Computed values

Crystal; System; Method; Remark; ΔBE(S 2p3/2) vs. S bonded to O and 2 Cl in SOCl₂(g) [eV]
amorphous HfO₂ with 6.7 OH groups/nm²; S atom (bonded to O and 2 Cl) of intact adsorbed SOCl2, coverage 0.84 per nm²; HSE06 ΔSCF on r2SCAN+rVV10 geometries; "not checked against measurements; one small patch, and a learned potential made the glass; at best metastable, as a reacted form is lower; less sure, as electrons probably drifted into a level that the hole pulls down"; -1.76